one H2 molecule on free-standing graphene with a six-atom hole (one ring) whose 6 rim atoms are replaced by O by transition-state theory on rev-vdW-DF2 on r2SCAN+rVV10 geometries (remark: not checked against measurements; rough, by a factor of ten or more; no tunnelling) => log10 of the number of permeation-barrier crossings per pore per second from feed gas at 1 bar and 25 °C 6.4, log10 of the number of permeation-barrier crossings per pore per second from feed gas at 1 bar and 400 °C 7.4